First-principles data

1. MoS3, sheet, +1.5% uniaxial strain along a shortest lattice vector: PBE uniaxial stress (tension positive) 0.550 N/m